Calculated properties

Fe$_2$OF$_3$ [No. 63] by PBE (remark: not the ground state) => d$_{max}$ from Fe to its first coordination shell 2.150 Å
AlScO$_3$ (aluminum scandium oxide) [No. 156] by MACE-MPA-0 (machine-learned potential) (remark: without LO-TO splitting) => highest optical phonon frequency at Γ 723 cm^-1
Mg-Pb compound Mg$_2$Pb [No. 164] by PET-MAD-S 1.6 (machine-learned potential) => shear modulus (VRH average) 15.42 GPa, Hill Young's modulus E$_H$ 40.82 GPa, elastic constant C$_{11}$ 60.28 GPa, elastic constant C$_{12}$ 26.67 GPa, elastic constant C$_{13}$ 26.57 GPa, elastic constant C$_{33}$ 66.72 GPa; vs experiment: Mg2Pb (Fm-3m): shear modulus = 28.4 GPa (Voigt average from measured stiffnesses), Young's modulus = 68.2 GPa
CaBi2SnO6 [R-3], +0.75% biaxial strain in the (0001) plane by PBE+D3(BJ) => mean atomic volume 15 Å³ per atom
Sr$_3$TeO$_6$ [No. 148] by PBEsol (remark: without LO-TO splitting) => highest optical phonon frequency at Γ 697 cm^-1
ZnO (zinc oxide) [No. 194] by PBE+D3(BJ) => total energy per atom referenced to the wurtzite (B4) structure 269.7 meV per atom
SrPt$_3$O$_6$ (strontium platinum oxide) [No. 65] by PBEsol => formation energy per atom -1.1 eV atom⁻¹
GaAlN$_2$ (gallium aluminum nitride) [No. 156], +2.4% equibiaxial strain in (0001) by PBEsol => m$_h$* (harmonic average over directions) 0.557 m0, strain energy per atom 16.27 meV per atom, mean biaxial stress (tension positive) 9.703 GPa
Li$_2$TaNbO$_6$ (lithium tantalum niobium oxide) [No. 83] by PET-OMAD-S (machine-learned potential) => minimum optical phonon frequency ω$_{min}$ at the Γ point (imaginary modes negative) -179.3 cm^-1
MoTe$_2$ (molybdenum telluride), sheet by GLLB-SC => calculated VBM–CBM gap 1.5 eV
InCr$_2$FeO$_4$Br$_4$, sheet by HSE06 (remark: not the ground state) => net magnetization 0.9 μB per atom
HfZr3O8 [Pmm2] by HSE06@PBE => calculated VBM–CBM gap 6.2 eV
NdFeCuSi$_3$ (neodymium iron copper silicide) [No. 187] by PET-OMat-S (machine-learned potential) => B$_0$ 127 GPa
SrCuF$_3$ (strontium copper fluoride) [No. 10] by HSE06+D3(BJ) => calculated minimum vertical band gap 4.526 eV
MgCdSe2 [I-42d] by PBEsol => density 4.506 g cm⁻³, mean nearest-neighbour distance 2.585 Å, lattice parameter a 6.001 Å, lattice parameter c 12.06 Å, average distance from the Se site to its 4 nearest neighbors 2.603 Å
ZrNbN2 [R-3m] by rSCAN (remark: doubtful: it includes the strain energy of another functional's geometry) => formation energy per atom -1.6 eV atom⁻¹
BaBi2 [P6/mmm] by PET-MAD-S 1.6 (machine-learned potential) => minimum optical phonon frequency ω$_{min}$ at the Γ point (imaginary modes negative) 13.92 cm^-1
NaMn2InTe4 [I-42m] by PBEsol => largest local spin magnetic moment μ$_{spin}$ 4.014 μB
Co-Pt-Cu compound CoPtCu [No. 156] by PET-OMat-S (machine-learned potential) => elastic constant C$_{44}$ 61.41 GPa, Voigt-Reuss-Hill Poisson ratio ν$_{VRH}$ 0.311, longitudinal sound velocity v$_l$ (polycrystalline) 4.675 km s⁻¹, transverse elastic wave velocity in the polycrystal 2.447 km s⁻¹, Debye temperature (elastic) 345.6 K
W3NbS8 [P-6m2], -1.5% biaxial strain in the (0001) plane by GFN1-xTB (tight binding) => N(E) within ~0.4 eV of E$_F$ 0.264 states/eV per atom, strain energy per atom 5.064 meV per atom, mean biaxial stress (tension positive) -3.399 GPa
Zn$_2$NBr [No. 156] by PET-OMAD-S+D3(BJ) (machine-learned potential) => shear modulus (VRH average) 13.59 GPa, Hill Young's modulus E$_H$ 37.81 GPa, elastic constant C$_{11}$ 140.4 GPa, elastic constant C$_{12}$ 73.29 GPa, elastic constant C$_{13}$ 17.19 GPa, elastic constant C$_{33}$ 75.83 GPa
IrCo2Ni [P4/mmm], at 16 GPa by r2SCAN (remark: doubtful; without LO-TO splitting) => highest optical phonon frequency at Γ 281 cm^-1
VS$_2$ (vanadium sulfide), sheet, in-plane strain: +2.4%, biaxial by LDA => workfunction 5.7 eV
Hf-Os compound HfOs [No. 221], -2% equibiaxial strain in (111) by MACE-MPA-0 (machine-learned potential) => minimum optical phonon frequency ω$_{min}$ at the Γ point (imaginary modes negative) 136.9 cm^-1